Simulation summary

MgInBi (space group F-43m), (110) surface, 7.4 Å film by DFT (r2SCAN) => average nearest-neighbor distance 2.992 Å, height difference between the highest and lowest nuclei in the film 5.269 Å, min. internuclear distance 2.893 Å